Simulation summary

Task: estimate the PBEsol ΔSCF on r²SCAN+rVV10 geometries result for a surface Ge atom (bonded to H and 2 Ge, and to Ge of the adsorbate; level with the adsorbate-free surface's top heavy atom) beside reacted GeCl4 (split into Cl3Ge (on Ge) and Cl (on Si)) on Si₀.₅Ge₀.₅(100)-(2×1) slab whose dimer atoms each carry one H (coverage 0.82 per nm²) (remark: its lab check passed, but had no case like this; one random arrangement of the alloy; a 3p hole stands in for the 3d one; other products may be lower).
Answer: BE(Ge 3d5/2) relative to E_vac of the surface prior to adsorption (single-line experimental calibration) 34.07 eV and ΔBE(Ge 3d5/2) vs. the substrate peak 0.38 eV

Q: What does r²SCAN+rVV10 give for rock salt Al0.75Sc0.25N with Hf on 12.5% of the cation sites and compensating vacancies on 4.17% of the cation sites (stress-free, one quasi-random Al28Sc12Hf6N48 cell) (remark: this method missed its lab check)?
A: The energy difference from the wurtzite phase, E − E_wurtzite is 52.6 meV per formula unit.

Task: estimate the r²SCAN on HSE06 geometries result for an interstitial Ta atom in β-Si₃N₄ (P6₃/m) (charge 0, spin 1/2, about S6 symmetry, nucleus: Si with 4 N at 1.72 to 1.74 Å, 4.55 Å from the atom with the most spin, mean of 6 alike).
Answer: integrated spin magnetization in the atom's Voronoi volume 0.000 electrons

Q: What does RPBE//r²SCAN+rVV10 give for the reaction Ru(CO)* → Ru(CO)(g) at the added Ru atom (originally bonded to 3 Ru) on Ru(0001) + adatom (1.57 nm² cell) (remark: not checked against measurements; its electronic state is in doubt)?
A: The E_des of the etch product is 3.27 eV.

Task: estimate the optB88-vdW//rev-vdW-DF2 result for Al(CH3CH(CH3)O)Cl adsorbed on Al-terminated γ-TiAl(110) (remark: the same calculation in rev-vdW-DF2 missed its lab check).
Answer: formation energy relative to Al(s), CH₄(g), H₂O(g), HCl(g) and H₂(g) -1.98 eV

Task: estimate the r²SCAN+rVV10 result for the etch step (*Si)(*SiF)2SiF + H2O(g) + H2O(g) → (*Si)(*SiF)2Si(OH) + HF(g) + H2O(g) (H2O replacing F, with a second H2O as the proton's relay) on F-terminated Si(110) (one F per surface Si atom) (1.25 nm² cell) (remark: this method missed its lab check on barriers; a higher saddle may lie on the way).
Answer: ΔE‡ relative to the adsorbed reactants 0.89 eV, ETS (relative to separated reactants) -0.27 eV, ΔE‡_rev (adsorbed products → TS) 0.12 eV and maximum energy increase from any state to any later state along the reaction path, counting desorption 1.36 eV

Q: What does PBEsol on r²SCAN+rVV10 geometries give for an unsupported MgO(110) film (NaCl structure, Fm-3m, 10 cation layers) (2×2 cell, with 1 H2O taken up on each face per 50 Å² cell) (remark: not checked against measurements; sensitive to the arrangement of H)?
A: The magnitude of the vacuum-level offset between the two faces is 0.01 eV.

Q: What does ωB97M-V//r²SCAN+rVV10 with a CCSD(T) cluster correction give for the reaction O-H* + SiMe3Cl + NMe3 → O-SiMe3* + NMe3·HCl (first ligand exchange) on hydroxylated (101) surface of α-cristobalite SiO₂, 4.9 OH nm⁻², all single silanols (1.63 nm² cell) (remark: not checked against measurements)?
A: The ΔE_coads, both molecules before reaction, negative means bound is -1.44 eV, the reaction energy ΔE, separated reactants → separated products is -0.95 eV, the reaction energy from separated reactants to adsorbed products, before desorption is -1.45 eV and the ΔE_des of the gaseous product is 0.49 eV.

Task: estimate the PBE0-D3(BJ)//ωB97X-D3(BJ) result for the gas-phase dissociative electron attachment e⁻ + Sn(allyl)Me3 → Sn(allyl)Me2 + CH3⁻ (remark: not checked against measurements).
Answer: thermochemical threshold at 0 K 2.91 eV

Q: What does r2SCAN give for a complex of a Zr vacancy and substitutional W on the Hf site in ordered Hf₀.₅Zr₀.₅O₂ (Pc) (polar orthorhombic phase, Hf and Zr in alternate (001) planes, charge -2, atom: W with 7 O at 1.78 to 2.58 Å, part of the defect)?
A: The ground-state partial charge on tungsten from Bader analysis is 2.99 e.

Task: estimate the HSE06 on r²SCAN geometries result for an O vacancy (charge +1; the missing O was bonded to 2 In, 1 Ga and 1 Zn; nearest metals Zn at 1.8 Å, In at 2.0 Å, Ga at 2.1 Å, In at 3.1 Å and Ga at 3.6 Å) in amorphous InGaZnO4 (cooled at 3 K/ps) (remark: not checked against measurements; a learned potential made the glass; it may ionize in a larger cell; this form is never the stable one in HSE06).
Answer: second-moment width √M2 of the full In, Ga and H ESR hyperfine envelope 276.6 mT, rms width of the whole ESR spectrum from In, Ga and H hyperfine coupling with the dominant nucleus omitted 13.2 mT and spin participation ratio (as a fraction of a cell of about 170 atoms) 0.047

Q: What does r2SCAN give for tetragonal P42/nmc HfO₂ with Sc and Nb substituting 6.25% and 6.25% of the cations, respectively (stress-free, one quasi-random Hf28Sc2Nb2O64 cell) (remark: not checked against measurements)?
A: The smallest of the three pseudocubic lattice parameters is 5.059 Å, the intermediate pseudocubic lattice parameter is 5.065 Å and the longest pseudocubic lattice parameter is 5.211 Å.

Task: estimate the HSE06 ΔSCF on r²SCAN geometries result for a Ga atom (with a share of the trapped electrons; neighbours O at 1.82, 1.90 and 1.92 Å; nearest metal Ga at 2.36 Å; 2.64 Å from the defect) at an O vacancy (charge 0; the missing O was bonded to 1 Ga and 3 Zn; nearest metals Zn at 2.1 Å, Zn at 2.1 Å, Zn at 2.5 Å, Ga at 2.6 Å and Ga at 3.1 Å) in amorphous In-Ga-Zn-O (In:Ga:Zn = 1:3:6) (remark: not checked against measurements; a learned potential made the glass).
Answer: Ga 2p XPS binding energy shift vs. the mean over Ga atoms in the defect-free film -0.51 eV

Task: estimate the DD-RSH-CAM result for interstitial P in tetragonal PbTiO3 (P4mm) (remark: a lower state may be missing; this method missed its lab check).
Answer: E(3+/2+) - E_VBM 2.60 eV, E_CBM - E(3+/2+) 1.28 eV, E(2+/-) - E_VBM 2.83 eV and E_CBM - E(2+/-) 1.05 eV

Task: estimate the rev-vdW-DF2 result for the CCHCHCCHCHCH₂CO* + O* → CCHCHCCHCHCHCO* + OH* step on the (211) surface of Rh (remark: not checked against measurements).
Answer: energy change of the surface reaction, each species adsorbed on its own -0.21 eV

Task: estimate the r²SCAN+rVV10 result for ZrO₂ (polar orthorhombic, No. 29) doped with Y and Nb on 6.25% and 6.25% of the cation sites respectively (stress-free, one quasi-random Zr28Y2Nb2O64 cell, uniform polarization reversal through the tetragonal structure) (remark: not checked against measurements).
Answer: energy of the polarization-reversed state with respect to the starting state, for a fixed dopant arrangement -3.1 meV per formula unit and spontaneous polarisation along c, taken as half the switched charge 53.0 μC/cm²

Q: What does HSE06 give for an O vacancy (charge +1; the missing O was bonded to 1 In, 1 Ga and 2 Zn; nearest metals Ga at 1.7 Å, Zn at 2.2 Å, In at 2.4 Å, Zn at 2.9 Å and Ga at 3.2 Å) in amorphous In-Ga-Zn-O (In:Ga:Zn = 1:1:2) (remark: not checked against measurements; a learned potential made the glass)?
A: The energy relative to the average of the two neighboring charge states (positive if this form is never stable) is 0.80 eV.

Q: What does r²SCAN-D4//ωB97X-D3(BJ) give for the gas-phase ion-pair formation e⁻ + SiCl3(OtBu) → SiCl2(OtBu)⁺ + Cl⁻ + e⁻ (remark: not checked against measurements)?
A: The thermochemical threshold at 0 K is 8.13 eV.

Q: What does rev-vdW-DF2//PBE0-D3(BJ) give for the gas-phase reaction CH2CHI → C2H2 + HI (remark: not checked against measurements)?
A: The heat of reaction, ΔH, at 298 K is 139.4 kJ mol⁻¹.

Task: estimate the r²SCAN ΔSCF result for an O atom (of a hydroxyl; neighbours In at 2.18 Å (which has 6 O), In at 2.18 Å (6 O), In at 2.27 Å (6 O); H at 0.980 Å; 0.98 Å from the defect) at interstitial H (charge -1; as a hydroxyl; nearest metals Zn at 2.3 Å, In at 2.5 Å, In at 2.6 Å, In at 2.6 Å and In at 2.8 Å) in amorphous In-Ga-Zn oxide (In:Ga:Zn = 4:1:1) (remark: a learned potential made the glass; it may ionize in a larger cell; metals trap two of the electrons, and in HSE06 such forms are almost never as stable as charge +1; without the cell's charged background, about 0.2 eV higher per unit of positive charge).
Answer: O 1s XPS binding energy shift vs. the mean over O atoms in the defect-free film 1.51 eV

Task: estimate the ωB97M-V//ωB97X-D3(BJ) result for gaseous WHF2 (name: difluorohydridotungsten) (remark: a ground state's spin is unsure).
Answer: doublet-state electronic energy with respect to the quartet state 0.06 eV

Q: What does ωB97M(2) with measured sublimation enthalpies and rev-vdW-DF2's formation energy of the solid give for the reaction TiCl4(g) + Si2Cl6(g) + 5 H2(g) → TiSi2(s) + 10 HCl(g) (remark: the same calculation in ωB97M-V missed its lab check)?
A: The ΔH_rxn(298 K) is 6.60 eV.

Task: estimate the PBEsol on rescaled r²SCAN geometries result for an unsupported Ø 1.16 nm nanowire with [100] axial orientation, made of RhAl (Pm-3m) (24 atoms per repeat, as Al12Rh12) (remark: this method missed its lab check on elements' work functions).
Answer: work function 4.43 eV

Q: What does scalar-relativistic Hartree-Fock give for a free pair of neutral fluorine and cesium atoms (lowest electronic state found, head-on collision, by centre-of-mass energy) (remark: not checked against measurements)?
A: The distance of closest approach r0 at E = 1 eV is 1.699 Å, the distance of closest approach r0 at E = 3 eV is 1.608 Å, the distance of closest approach r0 at E = 10 eV is 1.418 Å, the distance of closest approach r0 at E = 30 eV is 1.199 Å, the distance of closest approach r0 at E = 100 eV is 0.958 Å and the distance of closest approach r0 at E = 300 eV is 0.731 Å.

Task: estimate the r²SCAN+rVV10//rev-vdW-DF2 result for the reaction HfCpN* → HfN* + (Cp)* on Hf/N-terminated HfN(100) (remark: the same calculation in rev-vdW-DF2 missed its lab check; the program warned about an electronic state; DFT didn't follow the whole path).
Answer: activation energy (Ea) relative to the adsorbed reactant state 0.92 eV

Q: What does HSE06 give for interstitial O in monoclinic HfO2 (P21/c) (net spin 0 μB at charge 0 and 1 μB at charge -1) (remark: a lower electronic state was found; one charge is never the lowest (negative U); the carrier changes its orbital on the way; one vibration describes it poorly; the host also self-traps holes; such barriers missed their lab check, and real ones can be far lower)?
A: The Eb,p (classical, CC diagram, q = -1 before capture) is 0.00 eV.

Task: estimate the r²SCAN + a Boltzmann size-effect model result for LuNi₂Si₂ (I4/mmm) (averaged over orientations, single crystal with fully diffuse surfaces) (remark: not checked against measurements; its bulk resistivity comes from a calculation that missed its lab check).
Answer: ρ(295 K) of a square wire, w = h = 5 nm 38.4 micro-ohm cm, ρ(295 K) of a square wire, w = h = 10 nm 27.8 micro-ohm cm, ρ(295 K) of a square wire, w = h = 20 nm 22.5 micro-ohm cm and ρ(295 K) of a square wire, w = h = 50 nm 19.4 micro-ohm cm

Task: estimate the PBEsol result for SrHfO₃ perovskite (2 Al_Hf + 1 O vacancy per 8 f.u.) (lowest arrangement found, stress-free, space group Amm2, pseudocubic axes a ≤ b ≤ c) (remark: the same calculation in PBEsol on the r2SCAN+rVV10 structure missed its lab check).
Answer: electronic contribution to the permittivity along a 4.27, high-frequency dielectric constant along b 4.27 and ε∞ along c 4.27

Task: estimate the r²SCAN+rVV10//rev-vdW-DF2 result for COH(a) → OH(a) + C(a), CoSi₂(111), Si termination (remark: the same calculation in rev-vdW-DF2 missed its lab check).
Answer: activation energy (Ea) relative to the adsorbed reactant state 1.08 eV

Task: estimate the r²SCAN + T-matrix and Boltzmann transport result for substitutional Cu on the Si site in 3C-SiC (F-43m) (neutral, 3 unpaired electrons, 1e20 defects/cm³) (remark: this method missed its lab check; leaves out scattering by the defect's spin or reorientation; may not be converged in the phonon mesh).
Answer: lattice thermal conductivity at 300 K with a boundary scattering length of 20 nm 29.6 W/mK, lattice thermal conductivity at 300 K with a boundary scattering length of 100 nm 64.3 W/mK and lattice thermal conductivity at 300 K with a boundary scattering length of 1000 nm 109 W/mK

Task: estimate the B2GP-PLYP-D3(BJ)//ωB97X-D3(BJ) result for electron-impact dissociative attachment of SiFBrI gas forming SiFBr and I⁻ (remark: not checked against measurements).
Answer: thermochemical threshold at 0 K -1.54 eV

Task: estimate the rev-vdW-DF2 on r²SCAN+rVV10 geometries result for single rhodium adatom on suspended monolayer ZrS₂ (1T polytype) without defects (remark: the same calculation in r2SCAN+rVV10 missed its lab check; may not be converged).
Answer: ETS (through-sheet penetration, free atom = 0) -2.84 eV